Calculated properties

* InMn₂GaO₆ (space group No. 146), In_Mn (q = 0) defect (site 1 of 2), 40-atom cell, μ_i = μ_i(pure element): r²SCAN energy of formation 1.4 eV
* (10-10)-oriented MgZn₂O₃ surface (space group No. 164), 5.2 Å thick: GGA-PBEsol surface energy γ 2.2 J/m^2
* Ru₈BeSn₁₅ (space group No. 44): r²SCAN electronic DOS in a window of about ±0.4 eV centered on the Fermi energy 0.592 states/eV per atom
* V₅W₄Cr (space group No. 123): GGA-PBEsol volume per atom 14 A^3/atom
* (110)-oriented MnCoPtGa surface (space group No. 216), 8.4 Å thick: HSEsol electronic DOS in a window of about ±0.2 eV centered on the Fermi energy 0.279 states/eV per atom, spin polarization near the Fermi level -7.67 %, largest local spin magnetic moment μ_spin 4.277 μB
* LiNaPb₂BrCl₅ (space group No. 1): PBEsol+D3(BJ) (remark: doubtful: it includes the strain energy of another functional's geometry) ΔE_mix vs. R3 LiNaPb₂Cl₆ and R3 LiNaPb₂Br₆ 0.945 meV atom⁻¹
* (001)-oriented SrReF₆ surface (space group No. 225), 13.0 Å thick: r2SCAN+rVV10 largest local spin magnetic moment μ_spin 1.766 μB
* (110)-oriented HgPb₂Br₄ surface (space group No. 12), 4.2 Å thick: GGA-PBEsol ionisation energy 6.2 eV